According to r2SCAN+rVV10, a cadmium-on-aluminum substitution in tetragonal ordered AlSb0.5As0.5 (P-4m2) (alloy with ordered site occupancies) (remark: this charge state isn't settled) has a distance from the Cd atom to its nearest neighbour, As (charge 0) of 2.61 Å and a displacement of the Cd atom from the lattice site (charge 0) of 0.13 Å.